Computed values

When Ca on Ga's site next to Sc on Ga's site in wurtzite GaN (P63mc) (charge +1, spin 1, about Cs symmetry, nucleus: Ca with 5 N at 2.20 to 2.92 Å, part of the defect, 2.25 Å from the atom with the most spin) is calculated with r²SCAN on HSE06 geometries (remark: the isotropic part lacks core polarization), the isotropic ⁴³Ca hyperfine coupling a is -4.97 MHz and the axial ⁴³Ca hyperfine coupling b (A∥ = a + 2b) is -2.74 MHz. When the N_O-Ca_Hf complex in monoclinic HfO2 (charge 0, spin 1/2, on the O site with 3 Hf at a mean 2.08 Å, about C1 symmetry, nucleus: Ca with 6 O at 2.18 to 2.38 Å and 1 N at 2.43 Å, part of the defect, 2.43 Å from the atom with the most spin) is calculated with r²SCAN on HSE06 geometries (remark: the isotropic part lacks core polarization), the isotropic ⁴³Ca hyperfine coupling a is -1.08 MHz and the axial ⁴³Ca hyperfine coupling b (A∥ = a + 2b) is -1.74 MHz. When the Ca_Al-C_N complex in 2H-AlN (charge +1, spin 1/2, about Cs symmetry, nucleus: Ca with 3 N at 2.17 to 2.23 Å and 1 C at 2.31 Å, part of the defect, 2.23 Å from the atom with the most spin) is calculated with DFT-HSE06 (remark: this charge is never the stable one; rough, as it's sensitive to the k-mesh; the isotropic part lacks core polarization), the isotropic ⁴³Ca hyperfine coupling a is -15.9 MHz and the axial ⁴³Ca hyperfine coupling b (A∥ = a + 2b) is -7.01 MHz. We ran DD-PBE0 on HSE06 geometries on Ca on Ga's site next to Zr on Ga's site in beta-Ga2O3 (C2/m) (charge +1, spin 1/2, on the Ga site with 6 O at a mean 2.00 Å and the Ga site with 6 O at a mean 2.00 Å, about C1 symmetry, nucleus: Ca with 6 O at 2.15 to 2.31 Å, part of the defect, 2.29 Å from the atom with the most spin) (remark: the isotropic part lacks core polarization) and found that its isotropic ⁴³Ca hyperfine coupling a is 2.33 MHz and its axial ⁴³Ca hyperfine coupling b (A∥ = a + 2b) is -0.43 MHz. We ran DFT-HSE06 on the Ge_Y-Ca_Y complex in cubic Y2O3 (charge +2, spin 1, on the Y site with 6 O at a mean 2.28 Å and the Y site with 6 O at a mean 2.28 Å, about C1 symmetry, nucleus: Ca with 6 O at 2.30 to 2.68 Å, part of the defect, 2.38 Å from the atom with the most spin) (remark: the isotropic part lacks core polarization) and found that its isotropic ⁴³Ca hyperfine coupling a is 1.35 MHz and its axial ⁴³Ca hyperfine coupling b (A∥ = a + 2b) is -0.04 MHz.